Calculated properties

isolated neutral Lu–Lu atom pair, lowest electronic state found, classical scattering by the repulsive part of the potential, by centre-of-mass energy
functional: scalar-relativistic LDA
remark: not checked against measurements
momentum-transfer cross section (at 100 eV): 5.00 Å²
momentum-transfer cross section (at 300 eV): 3.34 Å²
momentum-transfer cross section (at 1000 eV): 2.04 Å²
momentum-transfer cross section (at 3000 eV): 1.22 Å²